| Compound | Symmetry | System | Method | Remark | Result |
|---|---|---|---|---|---|
| O vacancy with added H near the amorphous HfO<sub>2</sub>/amorphous InGaZn<sub>4</sub>O<sub>7</sub> interface | - | z = 6.7 Å into amorphous InGaZn<sub>4</sub>O<sub>7</sub>, with z = 0 at interface 1 | TASK | one site in one model; the glass itself may hold the carrier; the passivant doesn't stay bonded at the defect; includes a wider rearrangement of the stack; its depth differs with its charge; the same calculation in HSE06 missed its lab check | transition level above valence band of amorphous InGaZn4O7 (+3/+1) 1.95 eV |
| amorphous Si3N4 with 4.3 F and 4.3 NH per nm² | - | etch step (*N)2SiF2 + HF(g) + HF(g) → (*N)SiF3 + *NH + HF(g) (HF breaking the Si-N back bond, with a second HF as the proton's relay; once the site has reacted with 1 HF), at the Si that starts bonded to F at 1.58, F at 1.58, N at 1.72 and N at 1.74 Å, whose 1.72 Å bond breaks, 1.16 nm² cell | r2SCAN+rVV10 | one patch of a glass that a learned potential made; one site of one small amorphous model; the saddle covers only part of the step; the surface is metastable, as it has a lower form | lower bound on the transition state's imaginary frequency 297 cm-1 |
| a-InGaZnO<sub>4</sub> cooled at a rate of 270 × 10¹² K/s | - | O atom (bonded to 2 In, 1 Ga and 1 Zn at 1.83 to 2.23 Å), non-defective cell, melt-quench realization 6 | DFT (r2SCAN) | such values missed their lab check; a learned potential made the glass; the sign means little, as η is near 1 | quadrupole coupling C_Q of ¹⁷O 2.99 MHz; field-gradient asymmetry η 0.92 |
| diamond cubic Si | Fd-3m | Fe on Si's site, charge +1, spin 3/2, about Cs symmetry, nucleus: Si with 3 Si at 2.35 Å and 1 Fe at 2.43 Å, 2.43 Å from the atom with the most spin | hybrid DFT (HSE06) | not fully relaxed; may be spin-contaminated; not a gapped ground state in this method; sensitive to the k-mesh | net spin on the atom (in its Voronoi cell) -0.242 electrons; net s spin on the atom (in its PAW sphere) -0.017 electrons; net p spin on the atom (in its PAW sphere) -0.109 electrons; net d spin on the atom (in its PAW sphere) 0.001 electrons |
| gas-phase dissociative electron attachment e⁻ + SiMe3(NHMe) → SiMe2(NHMe)⁻ + CH3 | - | - | ωB97M-V//ωB97X-D3(BJ) | not checked against measurements | thermochemical threshold energy at 0 K 3.13 eV |
| the reaction Ru(CH3CH(CH2)CH3)F4* → Ru(CH3C(CH2)CH3)F4* + H* on Al-terminated RuAl(100) | - | - | optB88-vdW//rev-vdW-DF2 | this method puts whole depositions too far uphill | reaction energy (each species adsorbed separately) -0.34 eV |
| gaseous RhH2(C2H4)Cp | - | - | ωB97X-D3(BJ) | - | dipole moment 1.39 D |
| α-As<sub>2</sub>Te<sub>3</sub> | C2/m | Li<sub>i</sub>, atoms exchanged with reservoirs of the pure elements | r2SCAN+rVV10 with HSE06 band edges | a lower state may be missing; not checked against measurements | formation energy with Fermi level in mid gap -1.23 eV; most stable charge with Fermi level in mid gap 1 e |
| Si-terminated NbSi<sub>2</sub>(10-12) slab with Hf substituted at one Si site 1.9 Å below the surface | - | - | rev-vdW-DF2 | - | height of Hf above the clean surface's top atoms -1.90 Å; displacement of Hf from the lattice site 0.11 Å; distance from Hf to the nearest Nb 2.70 Å; distance from Hf to the nearest Si 2.71 Å; Bader charge of Hf 1.00 e; largest displacement of a host atom 0.58 Å |
| In–Hg pair (neutral atoms, isolated) | - | lowest unrestricted SCF solution located | scalar-relativistic r2SCAN | - | expectation value of S² (1.5 Å apart) 0.76; expectation value of S² (1.6 Å apart) 0.76; expectation value of S² (1.8 Å apart) 0.76; expectation value of S² (2 Å apart) 0.76; expectation value of S² (2.2 Å apart) 0.76; expectation value of S² (2.4 Å apart) 0.76 |
| gas-phase reaction InH2I → InH2 + I | - | - | a collision-limit estimate on r2SCAN-D4//PBE0-D3(BJ) | not checked against measurements | log10 of an upper bound on the high-pressure rate constant in s⁻¹ (200 °C) -16.4; log10 of an upper bound on the high-pressure rate constant in s⁻¹ (300 °C) -10.8; log10 of an upper bound on the high-pressure rate constant in s⁻¹ (400 °C) -6.8 |
| a-SiO<sub>2</sub> with 4.1 surface OH sites per nm² | - | band of the antisymmetric C-H stretch of CH3 bonded to N (mixed with the symmetric C-H stretch of CH3 bonded to C; 7 modes per cell) at the reacting site after the step O-H* + Hf(NEtMe)4 → O-Hf(NEtMe)3* + HNEtMe, in-plane cell area of 1.5 nm² | r2SCAN+rVV10 | one small patch, and a learned potential made the glass; the product may have lower forms | mean length of the stretching bonds 1.097 Å; Cartesian force constant between the bond's two atoms (along the bond) 28.5 eV/Å²; share of the named motion in the band 80 % |
| Cr–Xe pair (neutral atoms, isolated) | - | head-on approach along the lowest potential curve found, at the stated c.m. energy | scalar-relativistic r2SCAN | not checked against measurements | distance of closest approach (at 1 eV) 2.375 Å; distance of closest approach (at 3 eV) 2.093 Å; distance of closest approach (at 10 eV) 1.764 Å; distance of closest approach (at 30 eV) 1.458 Å; distance of closest approach (at 100 eV) 1.140 Å; distance of closest approach (at 300 eV) 0.874 Å |
| gaseous HfCl3(OSiH3) | - | name: trichloro(siloxo)hafnium | ωB97X-D3(BJ) | - | Hirshfeld charge on the Hf atom 0.74 e; Hirshfeld charge on each Cl atom -0.19 e; Hirshfeld charge on the siloxo ligand -0.18 e |
| L12 LaPd<sub>3</sub> | - | - | r2SCAN + Boltzmann transport with electron-phonon scattering | this method missed its lab check | phonon-limited resistivity at 295 K 7.71 μΩ cm; electron mean free path at 295 K, as ρλ over the phonon-limited resistivity 24.5 nm |
| Si<sub>0.5</sub>Ge<sub>0.5</sub>(100)-(2×1) with one H per dimer atom | - | etch step (*Ge)2SiF2 + HF(g) + H2O(g) → (*Ge)SiF3 + *GeH + H2O(g) (HF breaking the Si-Ge back bond, with H2O as the proton's relay; once the site has reacted with 1 HF), Si site, starting bonds (Å): F 1.60, F 1.60, Ge 2.37, Ge 2.37, cell 1.22 nm² | rev-vdW-DF2//r2SCAN+rVV10 | r2SCAN+rVV10 missed its lab check on barriers; a higher saddle may lie on the way; one random arrangement of the alloy; the saddle covers only a later part of the step; the saddle covers only part of the step | reverse barrier (from the adsorbed products) 1.33 eV |
| a single Ru adatom on two layers of pseudomorphic Au on Ru(0001) | - | - | r2SCAN+rVV10 | this method missed its lab check on metal adatoms; probably depends on the cell's size; the added element's arrangement is assumed; one such structure, met by chance | adsorption energy from the free atom, once it has entered or rearranged the surface -3.303 eV |
| atomic O adsorbed on Mo(110) precovered with 9.1 O per nm² | - | 1.75 nm² cell | RPBE//rev-vdW-DF2 | the same calculation in rev-vdW-DF2 missed its lab check on clean surfaces | formation energy (against H2O(g) and H2(g)) -0.86 eV |
| AlN | - | N<sub>i</sub>, charge 0, spin 1/2, about Cs symmetry, nucleus: N with 4 Al at 1.86 to 1.91 Å, 2.8 Å from the atom with the most spin, mean of 2 alike | DD-PBE0 on HSE06 geometries | - | isotropic ¹⁴N hyperfine coupling a 2.92 MHz; axial ¹⁴N hyperfine coupling b (A∥ = a + 2b) 0.95 MHz; quadrupole coupling eQVzz/h of ¹⁴N -0.51 MHz; net spin on the atom (in its Voronoi cell) 0.015 electrons |
| GaN | P6<sub>3</sub>mc | Sn_Ga at the ESF on the (0001) plane, q = +1 | PBEsol on r2SCAN geometries | not checked against measurements | segregation energy (on the site nearest the fault plane, negative if bound, from the side of the polar fault on which the guest's energy is lower) 0.117 eV; segregation energy (on the lowest site near the fault, negative if bound, from the side of the polar fault on which the guest's energy is lower) 0.024 eV |
| polar orthorhombic (Pca21) Hf0.5Zr0.5O2 with Y on 6.25% of the cation sites and compensating vacancies on 1.56% of the O sites | - | (111) film at 0% biaxial strain, one quasi-random Hf15Zr15Y2O63 cell | DFT (LDA) | not checked against measurements | calculated band gap (counting any defect levels) 3.35 eV |
| capture of a free electron by vapor-phase CF<sub>3</sub>CN with dissociation to CF<sub>3</sub>⁻ + CN | - | parent molecule: trifluoroacetonitrile | PBE0-D3(BJ)//ωB97X-D3(BJ) | not checked against measurements | thermochemical threshold energy at 0 K 3.36 eV |
| Ge(100)-p(2×2) (bare surface, buckled dimers) | - | SiH2Cl2 adsorbed, A = 1.28 nm² per cell | HSE06-D3(BJ)//r2SCAN+rVV10 | not checked against measurements | molecular adsorption energy (negative if bound) -0.67 eV |
| clean Si0.75Ge0.25(001)-2×1, strained to the lattice of Si (−1.0%) | - | reaction Al (adatom) + Si (top layer) → Al (top layer) + Si (adatom) (an adatom's exchange into the top layer), 2.36 nm² cell | rev-vdW-DF2//r2SCAN+rVV10 | not checked against measurements; one random arrangement of the alloy | activation barrier 1.24 eV; reverse barrier 0.94 eV |